DFT results

Cd5Te4S (R3m) | HSE06+D3 | formation energy: -0.49 eV per atom
BaSrZrNbO6 (F-43m) | r2SCAN meta-GGA | root-mean-square Fermi velocity: 5.29 10⁵ m/s | plasma frequency along a: 3.46 eV | plasma frequency along b: 3.46 eV | plasma frequency along c: 3.46 eV
RbSbBrF3 (P-1, no. 2) | r2SCAN+rVV10 | formation energy: -2.39 eV per atom
pyrite-type GeN2 (Pa-3, no. 205) | r2SCAN meta-GGA | formation energy: 0.20 eV per atom
BiSc(BO3)2 (R-3, no. 148) | strained cells' levels (r2SCAN, without spin-orbit coupling) | electrons' deformation potential: 4.9 eV
HgC4F6 (P-1, no. 2) | optB86b-vdW | density: 3.82 g/cm³ | energy above competing phases: 485 meV/atom
kesterite AgCuZnSnSe4 | HSE06 hybrid DFT | formation energy: -0.49 eV per atom
NaNb3Te4O16 (P21/m) | r2SCAN with the gap of HSE06, with independent particles | film's extinction coefficient k at 532 nm: 0.00 | film's refractive index n at 532 nm: 2.31
Ti3SnO8 (Cmmm, no. 65) | r2SCAN+rVV10 | bulk modulus: 233 GPa
FePt5 (Cmmm, no. 65), (010) surface | r2SCAN meta-GGA | surface energy: 1.87 J/m²
Zr2InC MAX phase (P63/mmc, no. 194) | r2SCAN with the coupling to phonons | Sommerfeld coefficient γ in r2SCAN, with any correction for spin-orbit coupling: 2.89 mJ/(mol K²)
AgCd2AlS4 (Pmn21, no. 31) | r2SCAN meta-GGA | volume: 23.3 Å³ per atom
MoRu3 (P63/mmc) | linear response in r2SCAN | electron-phonon coupling λ in r2SCAN, with any correction for spin-orbit coupling: 0.77
Na2Pt3Ge (R-3m, no. 166) | r2SCAN meta-GGA | formation energy: -0.55 eV per atom
YAuIn2 (I4/mmm, no. 139), (101) surface | r2SCAN meta-GGA | surface energy: 0.99 J/m²
B-type holmium oxide | Boltzmann equation in the hybrid HSE06 | share of the lattice thermal conductivity that is tunnelling between modes at 300 K by the Boltzmann equation in HSE06: 11.97 % | ratio of the best direction's lattice thermal conductivity to the worst's at 300 K by the Boltzmann equation in HSE06: 1.40 | lattice thermal conductivity in HSE06 at 300 K in the worst direction: 3.49 W/(m K) | mean width of the phonons, as a share of their frequency, at 300 K by the Boltzmann equation in HSE06: 3.85 % | mean lattice thermal conductivity at 300 K by the Boltzmann equation in HSE06: 4.05 W/(m K)